Calculated properties

HgAlAsTe (Pmm2) by HSE06 with spin-orbit coupling → HSE06 spin-splitting energy ΔE at the CBM 8 meV, coefficient of the k-linear term in the conduction-band-edge spin splitting calculated with HSE06 0.76 eV Å, proportion of Rashba-type spin texture at the CB edge calculated with HSE06 94 %, proportion of conduction band edge spin polarization along one axis, HSE06 hybrid functional 73 %, HSE06 overall share of conduction-band-edge spins along a single axis 73 %, HSE06 VBM valley splitting 0.000 meV
K5Au(CN)4 (R3m) by HSE06 with spin-orbit coupling → HSE06 spin-splitting energy ΔE at the CBM 0.000 meV, HSE06 band-gap energy (SOC included) 2.88 eV, HSE06 spin-splitting energy ΔE at the VBM 1 meV, coefficient of the k-linear term in the conduction-band-edge spin splitting calculated with HSE06 0.02 eV Å, HSE06+SOC band gap indirectness (E_dir − Eg) 0.17 eV, HSE06 VBM valley splitting 1 meV
Cs2BaCdBiAs (Pmc21) by HSE06 with spin-orbit coupling → HSE06 spin-splitting energy ΔE at the CBM 63 meV, coefficient of the k-linear term in the conduction-band-edge spin splitting calculated with HSE06 2.14 eV Å, proportion of Rashba-type spin texture at the CB edge calculated with HSE06 70 %, proportion of conduction band edge spin polarization along one axis, HSE06 hybrid functional 96 %, HSE06 overall share of conduction-band-edge spins along a single axis 95 %, HSE06 VBM valley splitting 0.000 meV
NH4F (P63mc) by HSE06 with spin-orbit coupling → HSE06 spin-splitting energy ΔE at the CBM 0.000 meV, HSE06 band-gap energy (SOC included) 7.79 eV, HSE06 spin-splitting energy ΔE at the VBM 0.000 meV, coefficient of the k-linear term in the conduction-band-edge spin splitting calculated with HSE06 0.00 eV Å, HSE06+SOC band gap indirectness (E_dir − Eg) 0.26 eV, HSE06 VBM valley splitting 0.000 meV